{"compound": "rhombohedral Sc4NiZnGa2", "space_group": "R-3m", "method": "r2SCAN", "DOS at the Fermi level [per eV per atom]": 0.47}
{"compound": "Ag2PS5", "space_group": "Cm", "method": "r2SCAN+rVV10", "DOS at the Fermi level [per eV per atom]": 0.33}
{"compound": "orthorhombic Ba2CaMg", "space_group": "Imm2", "method": "r2SCAN", "DOS at the Fermi level [per eV per atom]": 0.77}
{"compound": "rhombohedral Sc2Fe9Al8", "space_group": "R-3m", "method": "r2SCAN", "DOS at the Fermi level [per eV per atom]": 0.46}
{"compound": "monoclinic SrAu11Ge", "space_group": "C2/m", "method": "r2SCAN", "DOS at the Fermi level [per eV per atom]": 0.28}
{"compound": "cubic Ta3Pt2N", "space_group": "P4132", "method": "r2SCAN", "DOS at the Fermi level [per eV per atom]": 0.55}
{"compound": "tetragonal PaSnN", "space_group": "P4/nmm", "method": "r2SCAN", "DOS at the Fermi level [per eV per atom]": 0.76}
{"compound": "tetragonal YMg4Ag2", "space_group": "P42/mnm", "method": "r2SCAN", "DOS at the Fermi level [per eV per atom]": 0.54}
{"compound": "orthorhombic NiRu2Al3", "space_group": "Cmmm", "method": "r2SCAN", "DOS at the Fermi level [per eV per atom]": 0.22}
{"compound": "Ti4AlC2", "space_group": "Cmcm", "method": "r2SCAN", "DOS at the Fermi level [per eV per atom]": 0.44}
{"compound": "LaAu4In", "space_group": "F-43m", "method": "r2SCAN", "DOS at the Fermi level [per eV per atom]": 0.14}
{"compound": "orthorhombic Sc2ZrAs3", "space_group": "Pnma", "method": "r2SCAN", "DOS at the Fermi level [per eV per atom]": 0.27}
{"compound": "rhombohedral La6SeCl8", "space_group": "R-3", "method": "r2SCAN+rVV10", "DOS at the Fermi level [per eV per atom]": 0.49}
{"compound": "tetragonal CaLaPd5Ge2", "space_group": "P4/mmm", "method": "r2SCAN", "DOS at the Fermi level [per eV per atom]": 0.40}
{"compound": "hexagonal Tm5Pt3", "space_group": "P63/mcm", "method": "r2SCAN", "DOS at the Fermi level [per eV per atom]": 0.80}
{"compound": "TiNiZn2", "space_group": "I4/mmm", "method": "r2SCAN", "DOS at the Fermi level [per eV per atom]": 0.45}